DFT results

DFT (PBE) gives a (010) slab of orthorhombic NiSi (nickel monosilicide) [Pmmn] (slab thickness = 11.5 Å) a density of states within about 0.2 eV of the Fermi level of 0.348 states/eV per atom.
rev-vdW-DF2 gives the tetragonal Zr2N(001) surface [P4_2/mnm] (slab thickness = 4.9 Å) a density of states within about 0.2 eV of the Fermi level of 0.960 states/eV per atom.
DFT (PBE) gives a (010)-oriented slab of FeSb2 (iron diantimonide) (~10 Å thick) a density of states within about 0.2 eV of the Fermi level of 0.787 states/eV per atom, a spin polarisation near the Fermi level of -34.41 % and a largest spin moment on one atom of 2.009 μB.
revPBE gives tetragonal RhPd [P4/mmm] a density of states within about 0.2 eV of the Fermi level of 1.746 states/eV per atom and a mean Fermi velocity of 3.590 10⁵ m/s.
DFT (PBE) predicts that the hexagonal AgAl(11-20) surface [P-6m2] (slab thickness = 7.4 Å) (remark: doubtful) has a density of states within about 0.2 eV of the Fermi level of 0.309 states/eV per atom.
DFT (PBE) gives the orthorhombic TiTaSi4(010) surface [Amm2] (slab thickness = 5.3 Å) a density of states within about 0.2 eV of the Fermi level of 0.656 states/eV per atom.
DFT (PBEsol) predicts that a (001) film of HfC (about 9 Å thick, with Nb for the outermost Hf) has a density of states within about 0.2 eV of the Fermi level of 0.205 states/eV per atom.
DFT (PBE) gives the B2 MgAu(110) surface [Pm-3m] (slab thickness = 11.5 Å) (remark: doubtful) a density of states within about 0.2 eV of the Fermi level of 0.273 states/eV per atom.
r2SCAN meta-GGA gives B2 ruthenium aluminide [Pm-3m] a density of states within about 0.2 eV of the Fermi level of 0.758 states/eV per atom and a mean Fermi velocity of 5.798 10⁵ m/s.
r2SCAN meta-GGA predicts that the cubic Li2AgIn(110) surface [F-43m] (slab thickness = 4.6 Å) has a density of states within about 0.2 eV of the Fermi level of 0.442 states/eV per atom.
WC predicts that the tetragonal TiNbC2(110) surface [P4/mmm] (slab thickness = 8.8 Å) has a density of states within about 0.2 eV of the Fermi level of 0.231 states/eV per atom.
PBE+D3(BJ) gives monoclinic Hf2ZrS5Te [Cm] (remark: doubtful) a density of states within about 0.2 eV of the Fermi level of 0.098 states/eV per atom.
DFT (PBEsol) gives the trigonal ZrTa2C3(10-10) surface [P-3m1] (slab thickness = 8.3 Å) a density of states within about 0.2 eV of the Fermi level of 0.339 states/eV per atom.
DFT (PBE) gives Heusler Ni2MnSn [Fm-3m] a density of states within about 0.2 eV of the Fermi level of 0.652 states/eV per atom, a mean Fermi velocity of 4.483 10⁵ m/s, a spin polarisation near the Fermi level of -26.35 % and a largest spin moment on one atom of 3.471 μB.
DFT (PBE) gives the tetragonal W2GeSi3(110) surface [P4mm] (slab thickness = 6.9 Å) (remark: doubtful) a density of states within about 0.2 eV of the Fermi level of 0.637 states/eV per atom.
r²SCAN+D3(BJ) gives the (110) surface of AgSe [F-43m] (14.8 Å film) a density of states within about 0.2 eV of the Fermi level of 0.890 states/eV per atom.